{"formula": "rutile O2Sn", "sg": "P42/mnm", "case": "Ru_Sn defect, charge 0, spin 1, about D2h symmetry, nucleus: Sn with 6 O at 2.06 to 2.07 Å, 3.19 Å from the atom with the most spin, mean of 2 alike", "xc": "r2SCAN on HSE06 geometries", "remark": "the isotropic part lacks core polarization", "isotropic ¹¹⁹Sn hyperfine coupling constant A_iso [MHz]": 124, "anisotropic part (A∥ − a)/2 of the ¹¹⁹Sn hyperfine interaction [MHz]": 1.14}